First-principles data

SiW [P4/nmm], Bi substitutional on Si, 1/16 substitution | hybrid DFT (HSE06) | near-Fermi-level density of states (DOS, window half-width ≈ 0.4 eV): 0.237 states/eV per atom
AuFe₂Rh, (100) thin film, approximately 8 Å in thickness, {110}-oriented in the parent tetragonal frame, nickel in place of the outermost gold | DFT (PBEsol) | vacuum work function: 4.61 eV
Br₄Cl₂Rb₂Tc(101) [I4/mmm], 17.5 Å thick layer | TASK | vacuum work function: 5.21 eV
FeGe₈La₄Rh₂Ru [Cm] | PET-OMat-S (machine-learned potential) | formation energy from the elements: -0.73 eV atom⁻¹
STa₂, 2D form | TM | vacuum work function: 3.76 eV
CoNi3Cu2 [P4mm], (110) surface, 5.2 Å film | GAM (remark: doubtful) | near-Fermi-level density of states (DOS, window half-width ≈ 0.2 eV): 1.490 states/eV per atom | degree of spin polarisation around EF: -81.02 %
N₂NaTa [I4̄2d], neutral N vacancy, 32-atom supercell, referenced to the pure elements | DFT (PBEsol) | defect formation energy: 3.87 eV
TiMoB4 [P6/mmm], neutral B vacancy, 24-atom cell | DFT (r2SCAN) | near-Fermi-level density of states (DOS, window half-width ≈ 0.4 eV): 0.294 states/eV per atom
LaRuSi₂ [P2₁/m] | vdW-DF2 | near-Fermi-level density of states (DOS, window half-width ≈ 0.2 eV): 0.430 states/eV per atom
Au₄Zr [I4/mmm] | DFT (PBEsol) (remark: doubtful: a reported test of magnetic order or of stability may not show what is said of it) | cell volume per atom: 17.9 Å^3/atom
HfPd₄Pt₃ [C2/m], Ti substitutional on Hf, 1/4 substitution | DFT (r2SCAN) | near-Fermi-level density of states (DOS, window half-width ≈ 0.4 eV): 0.788 states/eV per atom
Al₄In₂P₅Sb [P3m1], neutral native In interstitial, 36 atoms/cell | DSH | theoretical widest band gap in the vicinity of the Fermi level: 1.015 eV | theoretical energy gap between occupied and unoccupied states: 0.000 eV
In₃Ni₂ [P3̄m1], Li substitutional on Ni, 1/12 substitution | DFT (r2SCAN) | substitution energy E_sub: -0.01 eV
Pb2SnSTe2 [P3m1], (11-20) surface, 8.8 Å film | r2SCAN+rVV10+SOC | ionization potential: 4.70 eV
CaNi₂P₄(100) [Fddd], 3.8 Å thick layer | DFT (PBEsol) | E_surf: 0.93 J/m^2
Fe₄RuTi₅(110) [P4/mmm], 4.2 Å thick layer | hybrid DFT (HSE06) | vacuum work function: 4.28 eV
HfS₃SeSn(110) [Imm2], 10.4 Å thick layer | hybrid DFT (HSE06) | ionization potential: 6.61 eV
Co₂Mn(010) [Cmcm], 6.3 Å thick layer | DFT (PBEsol) | vacuum work function: 5.17 eV
AsCaCu [I4₁md] | MACE-MPA-0 (machine-learned potential) | frequency of the lowest Γ-point optical mode (negative values denote imaginary frequencies): 80.15 cm⁻¹
Cd₂SSe₄Zn₃ [C2] | r2SCAN+D4 | hole conductivity effective mass (directional harmonic mean): 0.284 m_0
Mg₆O₈Ti [Fm3̄m], Ga substitutional on Mg, 16.7% Ga substitution | PBEsol+U | M_tot per cell: 1 μB | max. atomic spin moment ms: 0.639 μB
K₂ScTe₈Y [P422] | DFT (r2SCAN) | formation energy from the elements: -1.04 eV atom⁻¹
AsMgPt(110) [F4̄3m], 12.8 Å thick layer | DFT (LDA) (remark: doubtful: it includes the strain energy of another functional's geometry) | E_surf: 1.16 J/m^2
CuHf₄Zn [P4/mmm] | vdW-DF-cx | near-Fermi-level density of states (DOS, window half-width ≈ 0.4 eV): 0.709 states/eV per atom